DFT results

BaCaHgP2 [P1], P1 site ordering, fraction of unlike pairs = 50%
functional: DFT (PBEsol)
volume per atom: 26.3 Å³/atom

Ni3CuAl2 [P3m1], +2.4% equibiaxial strain in (11-20)
functional: DFT (r2SCAN)
volume per atom: 12.2 Å³/atom